Q: What does DFT (PBEsol) give for NbSiC2 in No. 156 (P3m1 order with 38% unlike pairs)?
A: The density is 4.961 g/cm³, the mean distance to the nearest neighbour is 1.957 Å, the lattice constant a is 3.198 Å and the lattice constant c is 21.92 Å.

Q: What does MACE-MPA-0 (machine-learned potential) give for a two-dimensional crystal of NbTe2 (niobium(IV) telluride)?
A: The mean in-plane Young's modulus of the sheet is 58.25 N/m.